Q: What does DFT-r2SCAN give for antipolar orthorhombic (Pbca) HfO2 with Y on 6.25% of the cation sites and compensating vacancies on 1.56% of the O sites (clamped to the polar phase's (001) plane at -3% biaxial strain, in its own lowest orientation, one quasi-random Hf30Y2O63 cell) (remark: not checked against measurements)?
A: The smallest pseudocubic lattice constant is 4.894 angstrom, the pseudocubic lattice parameter bpc, with apc ≤ bpc ≤ cpc is 5.103 angstrom and the longest pseudocubic lattice constant is 5.298 angstrom.

Q: What does RPBE on rescaled r2SCAN geometries give for (111) cleavage with Mn replacing Ir atoms at the fracture plane in iridium (Ir) (space group Fm-3m) (manganese sheet concentration 3.91/nm², equivalent to 1 in every 4 primitive planar cells, neutral supercell, split at an interlayer distance of 2.22 Å) (remark: the same calculation in r2SCAN missed its lab check)?
A: The E_seg per Mn atom (bulk → relaxed cleavage surface, negative values weaken cohesion) is 0.04 eV and the relative change in relaxed cleavage energy compared with the pristine crystal is 0.6 %.

Task: estimate the optB88-vdW on rev-vdW-DF2 geometries result for an ordered monolayer of the amine C10H6F17N (R-NH2 → RNH2*, R = 1H,1H,2H,2H-perfluorodecyl) on bare SnO2(110) in the rutile structure (remark: this kind of calculation missed its lab check; sensitive to the slab's thickness).
Answer: packing density with the lowest energy per molecule among 1.86, 2.33 and 3.11 2.33 molecules/nm²

Q: What does ωB97M-V/SMD//B3LYP-D4 give for TS3 of the acid hydrolysis of the Si-N bond in SiF3-NHSiH3 (a silicon nitride cluster model) with H3O⁺ in water (6 further explicit waters, etchant at 1 mol/L, associative path; at this point: H transfer)?
A: The Wiberg index of the scissile Si–N bond to the leaving group is 0.62, the IAO charge on the central Si atom is 1.98 e and the leaving N atom charge (IAO) is -1.09 e.

Q: What does LC-ωPBE-D3(BJ)/SMD//B3LYP-D4 give for the cleavage of the Sc–O bond of the scandium silicate cluster model Sc(OH)2(H2O)-OSi(OH)3 by HF2⁻ in water (3 additional explicit water molecules, 1 M etchant, pathway in which the metal first binds the incoming group) (remark: this method missed its lab check; the change with temperature is unreliable; the metal has fewer neighbors than in many solids, so may react far more easily than its film; the metal may hold too few waters; ωB97M-V's barriers on metals are below measured ones; forms with a further bridge, which can be much lower, were left out)?
A: The log10 of the reaction rate per bond in 1/s from the Eyring equation at 80 °C with 1 M etchant is 6.1.

Task: estimate the PBEsol on HSE06 geometries result for an O vacancy (charge +1; spin moment 1 μB; 0.5 Å into the amorphous Al2O3 from the interface; nearest its centre are Al at 1.8 Å, Zr at 2.0 Å and O at 2.1 Å) in a stack of amorphous Al2O3 capped with amorphous ZrO2 (remark: atoms' shifts narrowly missed their lab check; one small model of the interface).
Answer: initial-state contribution to the defect-induced Al 2p binding-energy shift of an atom 1.8 Å from the defect's center 0.14 eV, initial-state contribution to the defect-induced Zr 3d binding-energy shift of an atom 2.0 Å from the defect's center 0.20 eV, initial-state contribution to the defect-induced O 1s binding-energy shift of an atom 2.1 Å from the defect's center 0.25 eV, initial-state contribution to the defect-induced O 1s binding-energy shift of an atom 2.4 Å from the defect's center 0.20 eV, initial-state contribution to the defect-induced Al 2p binding-energy shift of an atom 2.5 Å from the defect's center -0.32 eV and initial-state contribution to the defect-induced O 1s binding-energy shift of an atom 2.6 Å from the defect's center 0.30 eV

Task: estimate the DFT-r2SCAN result for the Cl-S complex formed by replacing two Mo atoms with one Cl and one S in molybdenum (Mo) (space group Im-3m) (pair at r = 4.49 Å, sites 4.46 Å apart in the undistorted lattice, 1 matrix atom neighbouring both, periodic cell of 108 sites).
Answer: relaxation volume difference ΔΩ_rel (pair minus sum of isolated defects) -0.1 Å3, maximum host-atom displacement 0.07 angstrom, partial charge on chlorine from Bader analysis -0.79 e, nearest Cl–Mo separation 2.50 angstrom, Cl off-site displacement 0.46 angstrom and partial charge on sulfur from Bader analysis -1.03 e

Task: estimate the r2SCAN+rVV10 result for a single In adatom on bare CoSi2(111), ending in a Si-Co-Si trilayer (remark: this method missed its lab check on barriers).
Answer: adatom migration barrier for hopping in the most favourable direction 0.438 eV

Task: estimate the DFT-r2SCAN result for a Zn atom (bonded to 4 O at 1.89 to 2.08 Å) in amorphous Ga-Zn oxide (Ga:Zn = 5:1) (defect-free, quenched sample 8) (remark: such values missed their lab check; a learned potential made the glass).
Answer: ⁶⁷Zn quadrupole coupling constant (C_Q) -26.3 MHz and quadrupolar asymmetry parameter ηQ 0.60

Task: estimate the HSE06 on r2SCAN geometries result for an In atom (neighbours O at 2.06, 2.07, 2.09 and 2.09 Å; H at 1.86 Å; nearest metal Ga at 3.21 Å; 1.86 Å from the defect) at interstitial H (charge -1; as H on metal; nearest metals In at 1.9 Å, In at 2.0 Å, Ga at 2.7 Å, In at 3.1 Å and Zn at 3.2 Å) in amorphous multicomponent oxide with In, Ga and Zn cations in a mole ratio of 2:3:1 (remark: such values missed their lab check, which had only other elements; a learned potential made the glass; usually not the lowest form at this charge; includes a lasting rearrangement of the glass).
Answer: C_Q (e²qQ/h) of ¹¹⁵In 259 MHz and quadrupolar asymmetry parameter ηQ 0.55

Task: estimate the HISS result for a Ga vacancy near the SiO2 interface on both polar faces of GaN (3.9 Å inside GaN from its N-polar (000-1) interface with SiO2 (interface 2), bonded to 4 N) (remark: one site in one model; the same calculation in HSE06 missed its lab check).
Answer: defect effective U parameter centered on charge state -1 0.51 eV

Task: estimate the LAK on r2SCAN geometries result for an H atom (neighbours In at 1.92 Å (which has 5 O), In at 2.11 Å (5 O); nearest O at 2.65 and 2.67 Å) at an O vacancy holding one H (charge 0; as H on metal; the missing O was bonded to 4 In; nearest metals In at 2.4 Å, In at 2.5 Å, In at 2.5 Å, In at 2.5 Å and In at 2.6 Å) in glassy In2O3 (remark: not checked against measurements; a learned potential made the glass; it may ionize in a larger cell; this form is never the stable one in HSE06).
Answer: ¹H isotropic hyperfine parameter a 75.6 MHz, smallest-magnitude principal value of the ¹H hyperfine tensor 73.0 MHz, ¹H HFCC (intermediate-magnitude principal component) 73.6 MHz and ¹H A-tensor principal value (largest by absolute value) 80.2 MHz

Task: estimate the HSE06 ΔSCF on r2SCAN+rVV10 geometries result for a C atom (in C7H20NSi, which has no bond to the surface; bonded to 3 H and C; 2.3 Å above the adsorbate-free surface's top heavy atom) of reacted SiMe3(NEt2) (turned into C7H20NSi (with H from the slab, with no bond to the surface)) on hydroxylated anatase TiO2(001), with 4.7 terminal OH per nm² (coverage 0.78 per nm²) (remark: its lab check passed, but had no case like this; the real surface's full reconstruction is left out; other products may be lower).
Answer: C 1s binding energy (referenced to the vacuum level of the adsorbate-free surface, calibrated to one measured line) 290.80 eV

Q: What does transition-state theory on RPBE with r2SCAN+rVV10's prefactor give for an individual Pd atom on the (0001) surface of Os (remark: the same calculation in r2SCAN+rVV10 missed its lab check on barriers)?
A: The hopping rate per path in the easiest direction at 25 °C is 2.5e+09 s⁻¹, the hopping rate per path in the easiest direction at 100 °C is 9.8e+09 s⁻¹ and the hopping rate per path in the easiest direction at 250 °C is 4.6e+10 s⁻¹.

Q: What does ωB97X-D3(BJ) give for the reactant complex of the gas-phase abstraction Ir(EtCp)(CO)2 + OH → Ir(cyclo[C(CH2CH2)CHCHCHCH])(CO)2 + H2O (multiplicity: doublet)?
A: The entropy minus the summed entropies of the isolated reactants, all at 1 bar and 298 K is -132.9 J/(mol K), the length of the additional Ir-O bond between the two reactants is 2.36 angstrom, the Mayer bond order of the extra iridium–oxygen bond connecting the two reactant fragments is 0.48, the total Hirshfeld charge of the reactant 1 fragment is 0.31 e and the summed atomic spin populations Σρ_spin of the reactant 1 fragment is 0.59.

Task: estimate the r2SCAN + one-dimensional multiphonon theory with HSE06 coupling result for Au on Si's site next to Se on Si's site in diamond cubic Si (space group Fd-3m) (net spin 2 μB at charge +1 and 1 μB at charge 0) (remark: the spin is unsure; the carrier changes its orbital on the way; from an extrapolated curve; such values missed their lab check badly, and real capture can be far faster).
Answer: σp (direct multiphonon, 300 K, q = 0) 3.6e-15 cm²